Q: What does HSE06 on r²SCAN geometries give for an O atom (bonded to 4 In; 3.47 Å from the defect) at interstitial H (charge +1; as a hydroxyl; nearest metals In at 2.5 Å, In at 2.6 Å, In at 2.9 Å, In at 3.1 Å and In at 3.3 Å) in a-In₂O₃ (remark: such values missed their lab check; a learned potential made the glass; the structure isn't a minimum in HSE06)?
A: The ¹⁷O quadrupole coupling constant (C_Q) is 3.74 MHz.

Task: estimate the LAK on r²SCAN geometries result for an O atom (bonded to 1 Ga and 2 Zn; 3.21 Å from the defect) at interstitial H (charge -1; as H on metal; nearest metals Zn at 1.7 Å, Zn at 1.9 Å, Ga at 2.4 Å, Ga at 3.2 Å and Zn at 3.3 Å) in amorphous Ga-Zn-O with Ga:Zn = 1:1 (remark: such values missed their lab check; a learned potential made the glass; usually not the lowest form at this charge).
Answer: ¹⁷O quadrupole coupling constant (C_Q) 4.67 MHz

Task: estimate the r²SCAN ΔSCF on r²SCAN+rVV10 geometries result for a Hf atom (bonded to 4 F) of gaseous hafnium tetrafluoride (HfF4) (isolated molecule) (remark: its lab check passed, but lacked some of these elements; its calibration, in a metal, may not carry over; less sure for a transition metal in a compound).
Answer: Hf 4f7/2 binding energy (referenced to the vacuum level, calibrated to one measured line) 25.21 eV

Q: What does r²SCAN+rVV10 give for a cluster of 6 Cu atoms on a 4H-SiC(0001) surface whose top-layer Si atoms are each terminated by a single H (lowest-energy 2D structure, lying flat)?
A: The shortest Cu-Cu distance in the cluster is 2.34 angstrom, the shortest adsorbate–H(surface) distance is 1.59 angstrom, the Bader charge transfer from the cluster to the support (positive when the cluster loses electrons) is 0.02 e, the μ_spin(cluster), Hirshfeld is 0.0 Bohr magnetons and the cluster/support interaction energy with the isolated cluster kept at its adsorbed geometry (positive for attraction) is 1.58 eV.

Task: estimate the r²SCAN-D4//ωB97X-D3(BJ) result for the gas-phase dissociation SiH3(iPr-amd) → SiH3 + iPr-amd (iPr-amd: N,N'-diisopropylacetamidinato) (remark: not checked against measurements).
Answer: bond cleavage energy at 0 K 3.53 eV

Q: What does one-shot HSE06 on r²SCAN+rVV10 orbitals and geometries give for a free-standing (100) film of 6 cation layers cut from polar orthorhombic (Pca21) HfO2 (polar axis c, in-plane lattice relaxed, with areas as cut, bare) (remark: not checked against measurements)?
A: The polymorph energy of the bulk from which the slab was cut, measured from the monoclinic (P21/c) bulk is 71.9 meV per cation.

Task: estimate the HISS result for interstitial H near the interface of HfO2 on In-terminated InP(001) (1.5 Å into the InP from interface 2, the lower cation-terminated (001) face of InP against HfO2, bonded to 1 P at charge +1, bonded to 1 P at charge -1) (remark: one site in one model; one charge is only metastable; a charge may be bound only by the small cell; the same calculation in HSE06 missed its lab check).
Answer: ε(+1/0) − E_VBM, InP 2.13 eV and ε(0/-1) − E_VBM, InP 1.72 eV

Q: What does RPBE//rev-vdW-DF2 give for the reaction (CH3)2NNH2* → N(CH3)2* + NH2* on Hf/N-terminated HfN(100) (remark: not checked against measurements; the program warned about an electronic state)?
A: The reaction energy E_rxn, non-interacting separate adsorbates is -2.81 eV.

Task: estimate the r²SCAN result for carbon at an interstitial site (Cᵢ) in monoclinic ZrO₂ (P2₁/c).
Answer: C–O nearest-neighbour bond length for charge +1 1.40 angstrom

Q: What does r²SCAN ΔSCF on r²SCAN+rVV10 geometries give for a C atom (bonded to 3 H, and to Si of the surface) of intact adsorbed CH3 on Si-terminated bare CoSi₂(111) surface (outermost trilayer Si-Co-Si) (areal coverage of 0.91 per square nanometer) (remark: its lab check passed, but had no case like this)?
A: The C 1s BE (vs. E_F, one-point calibration to experiment) is 283.17 eV.

Task: estimate the r²SCAN+rVV10 result for one N2 molecule in Al₂O₃ (amorphous) (bottleneck geometry for a single cell: centre to nearest atom of the empty glass 1.65 Å, shortest guest–glass separation N···Al 1.89 Å) (remark: a learned potential made the glass; bonds of the glass change; for the intact gas, which may also react with the glass; the gas only turns or shifts at the saddle; the gas is partly an ion, which semilocal DFT favours; a lower path may be missing).
Answer: length of the activated jump 0.0 angstrom, greatest start-to-end displacement of an atom of the glass matrix in the activated hop 1.3 angstrom, E_m of that single hop from its higher-energy site (coarser settings) 0.61 eV and hopping barrier for that one jump from its deeper minimum, using coarser settings 0.68 eV

Q: What does transition-state theory on optB88-vdW//r²SCAN+rVV10 give for the reaction Si(nPr)(OMe)3 → Si(nPr)(OMe)2* + OMe* (Si(nPr)(OMe)3 = trimethoxy(propyl)silane) on model native oxide of Mo: a-MoO₃, 4.1 OH nm⁻² (A = 1.46 nm², P = 10 Pa) (remark: r2SCAN+rVV10 missed its lab check on sticking probabilities; from a constrained structure, not a true saddle; one patch of a glass that a learned potential made; with estimated vibrations)?
A: The Arrhenius parameter E_a for the rate constant from the adsorbed state at 250 °C is 0.74 eV, the lg(k/s⁻¹) for the reaction starting from the adsorbed state, 250 °C is 4.7, the decadic logarithm of the reverse reaction rate constant, k in s⁻¹, at 250 °C is 2.6 and the log10 of the site-normalized forward reaction rate in s⁻¹ at 250 °C, treating the reaction as irreversible is 0.1.

Q: What does r²SCAN give for Cd-substituted GaAs (F-43m, Ga-site dopant fraction 6.25%, dopant concentration 1.4×10²¹ cm⁻³) (regularly spaced neutral dopants, constrained to the pristine r2SCAN cell)?
A: The average relative lattice constant change expected on relaxing the supercell is 0.414 % and the doping-induced linear strain coefficient β (ε = βN) is 3.02 Å3.

Task: estimate the r²SCAN+rVV10 result for Ruddlesden-Popper Sr₂TiO₄ with 1 La and 1 Na substituting for Sr per 4 formula units (lowest arrangement found, stress-free, space group Cm, the ideal Ruddlesden-Popper cell's axes a ≤ b) (remark: not checked against measurements; includes local shifts around the defects).
Answer: average a-axis polar displacement of titanium atoms 0.000 angstrom, average b-axis polar displacement of titanium atoms 0.009 angstrom and site-averaged Ti polar displacement δ_c 0.049 angstrom

Q: What does PBEsol ΔSCF on r²SCAN+rVV10 geometries give for an N atom (bonded to 3 Al of the surface) of adsorbed atomic N on bare Al(111) (coverage 0.91 per nm²) (remark: not checked against measurements)?
A: The nitrogen 1s core-electron binding energy shift (ΔCEBE) from N bonded to 3 H in gaseous NH₃, after addition of the work function of the surface without adsorbate is -5.59 eV.

Q: What does rev-vdW-DF2//r²SCAN+rVV10 give for the reaction Hf(OtBu)4 → Hf(OtBu)3* + OtBu* (Hf(OtBu)4 = tetrakis(tert-butoxo)hafnium) at a full inhibitor layer of ethanol (bound by EtOH → C2H5O* + ½ H2; 4.7 per nm²) on clean (111) surface of copper (surface cell area 1.48 nm²) (remark: not checked against measurements; the inhibitors move aside, over an unknown barrier)?
A: The saddle-point energy relative to the isolated reactants is 2.62 eV, the energy barrier with respect to the adsorbed state is 3.35 eV, the change in transition-state energy due to the inhibitor (inhibited − uninhibited, most favorable site on each) is 2.97 eV and the E(adsorbed products) − E(separated reactants) is 2.42 eV.

Q: What does HSE06+D3(BJ)//r²SCAN+rVV10 give for a cluster of 2 Pd atoms on a 1L h-BN sheet (no chemical reaction with the support) (remark: the same calculation in r2SCAN+rVV10 missed its lab check)?
A: The energy of the heaped or upright form less the flat-lying form is 0.57 eV.

Q: What does optB88-vdW//rev-vdW-DF2 give for the elementary step MoCl₅* + SiI₃* → MoCl₄* + SiClI₃* on Si-terminated Mo₃Si(110) (remark: the same calculation in rev-vdW-DF2 missed its lab check)?
A: The activation barrier from reactants adsorbed at infinite separation is 0.73 eV.

Q: What does r²SCAN+rVV10 give for a rearranged form of bare C54-TiSi2(001), after adsorbing 3.8 H per nm² (1.57 nm² supercell) (remark: from a provisional projection)?
A: The mean H-Ti ICOHP (added H bonded to 1 Si and 1 Ti) is -1.26 eV, the mean H-Ti bond order ICOBI (added H bonded to 1 Si and 1 Ti) is 0.21, the mean H-Si ICOHP (added H bonded to 1 Si and 1 Ti) is -4.49 eV and the mean H-Si bond order ICOBI (added H bonded to 1 Si and 1 Ti) is 0.59.

Q: What does PBE0-D3(BJ)//ωB97X-D3(BJ) give for the gas-phase dissociative ionization e⁻ + Sn(SH)3 → Sn(SH)2⁺ + SH + 2 e⁻ (remark: not checked against measurements)?
A: The minimum energy thermochemically required for the reaction at 0 K is 10.06 eV.

Task: estimate the LAK on r²SCAN geometries result for an O atom (bonded to 3 In at 2.10 to 2.16 Å) in amorphous In-Zn oxide (In:Zn = 2:1) (defect-free, quenched sample 1) (remark: such values missed their lab check; a learned potential made the glass).
Answer: ¹⁷O quadrupole coupling constant (C_Q) 3.10 MHz

Task: estimate the r²SCAN ΔSCF result for a Ga atom (neighbours O at 1.89, 1.89 and 1.90 Å; H at 1.57 Å; nearest metal Zn at 2.97 Å; 1.57 Å from the defect) at an O vacancy holding two H (charge +2; as one H on metal and a hydroxyl; the missing O was bonded to 3 In and 1 Ga; nearest metals Ga at 1.8 Å, In at 2.3 Å, In at 2.5 Å, In at 2.5 Å and Ga at 3.6 Å) in a-In–Ga–Zn–O with cation ratio In:Ga:Zn = 2:1:2 (remark: not checked against measurements; a learned potential made the glass; without the cell's charged background, about 0.2 eV higher per unit of positive charge).
Answer: Ga 2p BE shift vs. mean Ga BE of the defect-free film 0.33 eV

Q: What does r²SCAN with HSE06 band edges give for chlorine at an interstitial site (Clᵢ) in alpha-GaN (Δμ_i = 0 for all elements, relative to the elemental phases) (remark: a lower state may be missing; not checked against measurements)?
A: The defect formation enthalpy with the Fermi energy at midgap is 5.93 eV and the q minimizing the formation energy E_f(q) at E_F = E_g/2 above the VBM is 1 e.

Q: What does HSE give for a near-interface Ga dangling bond with three N back-bonds at Si₃N₄ on both polar faces of GaN (0.6 Å into the GaN from interface 1, the Ga face, (0001), of GaN against Si3N4, total charge 0, reaction: Ga-H + H′2 → Ga-H′ + HH′) (remark: one path at one site in one model; not checked against measurements)?
A: The energy of the initial state with respect to a lone neutral passivated site and a free H₂ molecule is 0.87 eV, the TS energy vs. isolated neutral passivated site + H₂(g) is 2.00 eV and the final-state energy relative to the isolated neutral passivated site and gas-phase H₂ is 0.87 eV.

Q: What does r²SCAN+rVV10 give for Ni_i (within the layer) in free-standing single-layer GaSe (remark: such values missed their lab check)?
A: The (+1/0) thermodynamic transition level above the valence band edge is 0.56 eV, the (+1/0) thermodynamic transition level below the conduction band edge is 2.03 eV, the (+1/0) charge transition level relative to the vacuum level is -5.52 eV, the (0/−1) thermodynamic transition level above the valence band edge is 2.64 eV, the (0/−1) thermodynamic transition level below the conduction band edge is -0.05 eV and the (0/-1) charge transition level relative to the vacuum level is -3.44 eV.

Q: What does HSE06 on r²SCAN geometries give for a Ga atom (neighbours O at 1.85, 1.88, 1.90 and 2.28 Å; nearest metal Ga at 2.91 Å; 4.4 Å from the defect) with the most spin in its sphere at an O vacancy holding one H (charge 0; as H on metal; the missing O was bonded to 3 Ga; nearest metals Ga at 1.8 Å, Ga at 1.9 Å, Ga at 2.3 Å, Ga at 2.9 Å and Ga at 3.3 Å) in amorphous Ga-Zn-O with Ga:Zn = 5:1 (remark: not checked against measurements; a learned potential made the glass; this method's Ga and In couplings were 30 to 70% too small in two measured radicals; the isotropic part lacks core polarization; this form is never the stable one in HSE06)?
A: The ⁶⁹Ga Fermi-contact hyperfine constant is 1684 MHz, the smallest-magnitude ⁶⁹Ga A-tensor principal value is 1618 MHz, the principal ⁶⁹Ga HFCC (middle in magnitude) is 1619 MHz and the largest-magnitude ⁶⁹Ga A-tensor principal component is 1815 MHz.

Q: What does ωB97M-V//ωB97X-D3(BJ) give for the RuBr₃⁻ + Br dissociation channel of isolated RuBr₄⁻ (remark: not checked against measurements; a ground state's spin is unsure)?
A: The 0 K dissociation energy is 1.99 eV.

Q: What does harmonic transition-state theory on rev-vdW-DF2 give for the reaction SiH3OC(CH3)(CHC(CH3)(O))* → acac* + SiH3* on Ru(10-15) (acac: acetylacetonate) (remark: this method missed its lab check on barriers; it probably has a faster way to split; only an estimate, as no saddle converged; a reactant or product has no intact minimum)?
A: The log10 of the backward rate constant in site⁻¹ s⁻¹ at 300 °C and unit coverages is -10.4.

Q: What does ωB97X-D3(BJ) give for gaseous ZnPh⁻ (singlet, anion of: phenylzinc)?
A: The Zn–C distance (center to ligand) is 2.193 angstrom.

Q: What does HISS give for the boron-vacancy pair (BSi–VGe) in zinc-blende SiGe (ordered alloy, total magnetic moment 1 μB for q = 0 and 0 μB for q = -1) (remark: the same atoms are lower as another defect; the spin is unsure; this method missed its lab check)?
A: The (0/−1) thermodynamic transition level above the valence band edge is 0.79 eV and the (0/−1) thermodynamic transition level below the conduction band edge is 0.56 eV.

Task: estimate the HSE result for Pt vacancy in freestanding monolayer 1T-PtS₂ (remark: a hybrid suits the metal reservoir poorly; not checked against measurements).
Answer: neutral defect formation energy referenced to fcc Pt 4.44 eV, E^f(q = 0) at the Pt-rich limit 4.44 eV and E^f(q = 0) at the S-rich limit 3.01 eV

Q: What does HSE give for copper incorporated on the aluminum sublattice (CuAl) in rhombohedral perovskite LaAlO₃ (ground-state configuration in each charge state) (remark: rough, as the host's stress is far from linear; the supercell may bias an open shell's anisotropy; not checked against measurements)?
A: The minimum eigenvalue of the elastic dipole tensor P(q = -1), electron chemical potential at the VBM (positive for a defect that expands the host) is 8.8 eV, the elastic dipole P_mid (intermediate eigenvalue, positive for outward expansion of the crystal), charge -1, E_F = VBM is 11.4 eV and the most positive principal value of the elastic dipole tensor for charge state -1, Fermi level pinned at the VBM (positive for an expansive defect) is 12.4 eV.